A neutral Si vacancy in Pt2GeSi in Pmma (32-atom cell) was studied in PBEsol, where its mean outward relaxation of the nearest neighbours around the defect equals 0.084 angstrom and its largest host-atom relaxation distance equals 0.151 angstrom. Within r²SCAN, the (112̄0) surface plane of CuPt-type InAlP₂ (d_slab = 10.0 Å) is found to have an E_vac − E_VBM of 5.69 eV.